DFT results

Calculations on Wᵢ in monoclinic hafnium(IV) oxide (spin magnetic moments of 0 and 1 μB in charge states 0 and -1, respectively) with HSE (remark: the spin is unsure; a lower electronic state was found; from an extrapolated curve; such values missed their lab check) yield a structural relaxation energy of the q = -1 state from the atomic positions of the q = 0 state of 1.61 eV and a Huang–Rhys factor in charge state -1, starting from the geometry of charge state 0 of 64.
With r²SCAN+rVV10 with HSE06 band edges, we obtain for Ce_B in h-boron nitride (P6₃/mmc, #194) (remark: not checked against measurements) a lattice relaxation energy for electron capture by the +1 charge state of 0.42 eV, an average phonon energy for electron capture in charge state +1 of 115 meV, a lower bound on the Huang–Rhys factor S for electron capture in charge state +1 of 3.6 and a classical activation energy for non-radiative electron capture by a centre of charge +1 of 3.91 eV.
With HSE, we obtain for O_N in 2H-aluminium nitride (spin magnetic moments of 1 and 0 μB in charge states 0 and -1, respectively) (remark: one charge is never the lowest (negative U); such values missed their lab check) a structural relaxation energy of the q = 0 state from the atomic positions of the q = -1 state of 1.50 eV and a structural relaxation energy of the q = -1 state from the atomic positions of the q = 0 state of 1.30 eV.
Calculations on C_O in monoclinic zirconium(IV) oxide (at the O site with 3 Zr neighbors (average distance 2.09 Å), spin moment 2 μB in the +2 charge state and 1 μB in the +1 charge state, with the +1 charge state in a metastable structure) with DD-r²SCAN (remark: one charge is never the lowest (negative U); the spin is unsure; such values missed their lab check) yield a structural relaxation energy of the q = +2 state from the atomic positions of the q = +1 state of 1.10 eV, a Huang–Rhys factor in charge state +2, starting from the geometry of charge state +1 of 23, an accepting-mode phonon energy ħΩ for charge state +2, along the +2/+1 configuration coordinate of 41 meV, a structural relaxation energy of the q = +1 state from the atomic positions of the q = +2 state of 1.05 eV, a Huang–Rhys factor in charge state +1, starting from the geometry of charge state +2 of 22 and an accepting-mode phonon energy ħΩ for charge state +1, along the +2/+1 configuration coordinate of 40 meV.
With DD-r²SCAN, we obtain for vanadium replacing Si adjacent to Cl replacing C in 4H-carborundum (on the quasi-cubic site of C and the quasi-cubic site of Si, net spin 1 μB at charge +3 and 2 μB at charge +2) (remark: such values missed their lab check) a structural relaxation energy of the q = +3 state from the atomic positions of the q = +2 state of 0.49 eV, a Huang–Rhys factor in charge state +3, starting from the geometry of charge state +2 of 9.7, an accepting-mode phonon energy ħΩ for charge state +3, along the +3/+2 configuration coordinate of 45 meV, a structural relaxation energy of the q = +2 state from the atomic positions of the q = +3 state of 0.49 eV, a Huang–Rhys factor in charge state +2, starting from the geometry of charge state +3 of 9.9 and an accepting-mode phonon energy ħΩ for charge state +2, along the +3/+2 configuration coordinate of 44 meV.
Calculations on Ga on As's site in zinc-blende GaAs (F-43m) (net spin 0 μB at charge 0 and 1 μB at charge -1) with DD-r²SCAN (remark: the spin is unsure; such values missed their lab check) yield a structural relaxation energy of the q = 0 state from the atomic positions of the q = -1 state of 0.13 eV, a Huang–Rhys factor in charge state 0, starting from the geometry of charge state -1 of 11, an accepting-mode phonon energy ħΩ for charge state 0, along the 0/-1 configuration coordinate of 11 meV, a structural relaxation energy of the q = -1 state from the atomic positions of the q = 0 state of 0.31 eV, a Huang–Rhys factor in charge state -1, starting from the geometry of charge state 0 of 15 and an accepting-mode phonon energy ħΩ for charge state -1, along the 0/-1 configuration coordinate of 20 meV.
With HSE, we obtain for Ga_Sb in cubic gallium(III) antimonide (spin magnetic moments of 0 and 1 μB in charge states 0 and -1, respectively) (remark: the spin is unsure; depends on the cell's size; such values missed their lab check) a structural relaxation energy of the q = 0 state from the atomic positions of the q = -1 state of 0.02 eV, a Huang–Rhys factor in charge state 0, starting from the geometry of charge state -1 of 1.7, an accepting-mode phonon energy ħΩ for charge state 0, along the 0/-1 configuration coordinate of 11 meV, a structural relaxation energy of the q = -1 state from the atomic positions of the q = 0 state of 0.03 eV, a Huang–Rhys factor in charge state -1, starting from the geometry of charge state 0 of 2.1 and an accepting-mode phonon energy ħΩ for charge state -1, along the 0/-1 configuration coordinate of 11 meV.
With DD-r²SCAN, we obtain for As_O in B4 zinc monoxide (spin magnetic moments of 0 and 1 μB in charge states +3 and +2, respectively) (remark: it has rearranged away from the named sites; the same atoms are lower as another defect; a lower electronic state was found; one charge is never the lowest (negative U); from an extrapolated curve; such values missed their lab check) a structural relaxation energy of the q = +2 state from the atomic positions of the q = +3 state of 1.97 eV.
Calculations on Rh on B's site in zinc-blende BP (F-43m) with DD-RSH-CAM (remark: not converged with the cell's size; unreliable, as a larger cell changes the relaxation energy greatly) yield a lattice relaxation energy for electron capture by the +1 charge state of 0.34 eV and an average phonon energy for electron capture in charge state +1 of 39 meV.
With HSE, we obtain for Zn on Al's site next to interstitial H in α-Al2O3 (R-3c) (net spin 0 μB at charge 0 and 1 μB at charge -1, in a metastable form at charge -1) (remark: one charge is never the lowest (negative U); such values missed their lab check) a structural relaxation energy of the q = 0 state from the atomic positions of the q = -1 state of 4.61 eV.
Calculations on a v_Ge-v_Ge pair in zinc-blende SiGe (alloy with ordered site occupancy, spin-only moment 0 μ_B at charge state 0, 1 μ_B at charge state -1) with HISS (remark: the same atoms are lower as another defect; the spin is unsure; may be a broken-symmetry spin state; such values missed their lab check) yield a structural relaxation energy of the q = 0 state from the atomic positions of the q = -1 state of 0.24 eV, a Huang–Rhys factor in charge state 0, starting from the geometry of charge state -1 of 13, an accepting-mode phonon energy ħΩ for charge state 0, along the 0/-1 configuration coordinate of 19 meV, a structural relaxation energy of the q = -1 state from the atomic positions of the q = 0 state of 0.27 eV, a Huang–Rhys factor in charge state -1, starting from the geometry of charge state 0 of 13 and an accepting-mode phonon energy ħΩ for charge state -1, along the 0/-1 configuration coordinate of 21 meV.
Calculations on Be on Ga's site next to Ca on Ga's site in wurtzite GaN (P63mc) (net spin 1 μB at charge +1 and 0 μB at charge 0) with HISS (remark: such values missed their lab check) yield a structural relaxation energy of the q = +1 state from the atomic positions of the q = 0 state of 1.13 eV, a Huang–Rhys factor in charge state +1, starting from the geometry of charge state 0 of 21, an accepting-mode phonon energy ħΩ for charge state +1, along the +1/0 configuration coordinate of 50 meV, a structural relaxation energy of the q = 0 state from the atomic positions of the q = +1 state of 1.21 eV, a Huang–Rhys factor in charge state 0, starting from the geometry of charge state +1 of 24 and an accepting-mode phonon energy ħΩ for charge state 0, along the +1/0 configuration coordinate of 47 meV.